Computed values

We ran optB88-vdW//rev-vdW-DF2 on dissociation of adsorbed Al(CH3)ClF into Al(CH3)Cl* and F* on Al-terminated Al3Ti(110) (remark: the same calculation in rev-vdW-DF2 missed its lab check) and found that its reaction barrier measured from the adsorbed reactant is 0.57 eV and its transition-state energy relative to the gas-phase reactant is -1.24 eV.
When loss of one H from SiH2OC(CH3)(CHC(CH3)(O))* to form SiHOC(CH3)(CHC(CH3)(O))* and H* on ruthenium (0001) is calculated with RPBE//rev-vdW-DF2 (remark: the top lies below the separated reactants or products), the reaction barrier measured from the adsorbed reactant is -0.02 eV.
We ran rev-vdW-DF2 on the decomposition of adsorbed CH2C(CH2)N to adsorbed CH2CN and CH2 over Ni/Si-terminated NiSi(111) with 13.0 preadsorbed silicon atoms per square nanometer (1.16 nm² cell) (remark: this method missed its lab check on clean surfaces' barriers; the surface itself rearranges) and found that its reaction barrier measured from the adsorbed reactant is 2.49 eV, its reverse barrier referenced to the products adsorbed separately is 2.35 eV and its coverage-induced shift of the transition-state energy from its clean-surface value, both relative to the gas phase is 0.90 eV.
When ring-opening of surface-bound cyclo[CCCHCHCH] into CCHCHCHC* on the aluminum/scandium-terminated (111) facet of Al3Sc is calculated with RPBE//rev-vdW-DF2, the reaction barrier measured from the adsorbed reactant is 1.07 eV.
We ran optB88-vdW//rev-vdW-DF2 on CH3CH(CH2)NCHCHNCH(CH3)CH3(ads) → CH3CH(CH3)NCHCHNC(CH2)CH3(ads) + H(ads) on Ni-terminated δ-Ni2Si(100) (axes b < a < c) (remark: the same calculation in rev-vdW-DF2 missed its lab check) and found that its reaction barrier measured from the adsorbed reactant is 0.88 eV.
When H elimination from adsorbed cyclo[C(CHCH2)CCCHCH] to adsorbed cyclo[C(CHCH)CCCHCH] plus adsorbed H on the Si-terminated NiSi2(111) surface is calculated with rev-vdW-DF2 (remark: this method missed its lab check), the reaction barrier measured from the adsorbed reactant is 1.24 eV.
We ran rev-vdW-DF2 on MoO2(NH)Br2* decomposition to MoO2(NH)Br* + Br* over Mo/N-terminated β-Mo2N(001) (remark: this method missed its lab check) and found that its reaction barrier measured from the adsorbed reactant is 0.02 eV.
We ran optB88-vdW//rev-vdW-DF2 on the dissociation of adsorbed Ti(NH3)I3 into adsorbed Ti(NH2)I3 and H on the N/Ti-terminated TiN(100) surface (remark: the same calculation in rev-vdW-DF2 missed its lab check) and found that its reaction barrier measured from the adsorbed reactant is 0.51 eV.
When the reaction C2H5* → C2H4* + H* on Al/Co-terminated CoAl(110) is calculated with r²SCAN+rVV10//rev-vdW-DF2 (remark: the same calculation in rev-vdW-DF2 missed its lab check; the slab's lower magnetic state isn't used), the reaction barrier measured from the adsorbed reactant is 0.14 eV.
We ran rev-vdW-DF2 on the elementary step BF3* + * → BF2* + F* on Rh(111) (remark: this method missed its lab check) and found that its reaction barrier measured from the adsorbed reactant is 1.06 eV and its transition-state energy relative to the gas-phase reactant is 0.85 eV.
When the reaction Ru(Me-amd)(CO)* → Ru(Me-amd)* + CO* on Ru/Si-terminated CsCl-type RuSi(110) (Me-amd: N,N'-dimethylacetamidinate) is calculated with r²SCAN+rVV10//rev-vdW-DF2 (remark: the same calculation in rev-vdW-DF2 missed its lab check), the reaction barrier measured from the adsorbed reactant is 0.99 eV.
We ran r²SCAN+rVV10//rev-vdW-DF2 on the reaction cyclo[CH(SiCl)CHCHCHCH]* → cyclo[CH(Si)CHCHCHCH]* + Cl* on Si-terminated Mo3Si(110) (remark: the same calculation in rev-vdW-DF2 missed its lab check) and found that its reaction barrier measured from the adsorbed reactant is 0.68 eV.
When the elementary step MoO2I2* → MoOI2* + O* on B-covered Mo(110) with 23.2 preadsorbed B atoms per nm² (1.12 nm² cell) is calculated with RPBE//rev-vdW-DF2 (remark: the path may rise further; only an estimate, as no saddle converged), the reaction barrier measured from the adsorbed reactant is 0.41 eV and the transition-state energy relative to the gas-phase reactant is -0.03 eV.
When loss of one Br atom from adsorbed SiBr2CH3 to the surface, forming SiBrCH3* and Br*, on Si-terminated TiSi2 (C54) (111) is calculated with rev-vdW-DF2 (remark: this method missed its lab check), the reaction barrier measured from the adsorbed reactant is 0.10 eV.
We ran r²SCAN+rVV10//rev-vdW-DF2 on MoOCl4* → MoOCl3* + Cl* on the Mo/Si-terminated (110) surface of tetragonal MoSi2 (remark: the same calculation in rev-vdW-DF2 missed its lab check; it probably has a faster way to split) and found that its reaction barrier measured from the adsorbed reactant is 0.10 eV and its transition-state energy relative to the gas-phase reactant is -5.06 eV.
When the reaction SiBrCl3* → SiBrCl2* + Cl* on Si-terminated tetragonal WSi2(112) is calculated with r²SCAN+rVV10//rev-vdW-DF2 (remark: the same calculation in rev-vdW-DF2 missed its lab check; a lower path, on which other bonds change too, may exist), the reaction barrier measured from the adsorbed reactant is 0.83 eV and the transition-state energy relative to the gas-phase reactant is 0.37 eV.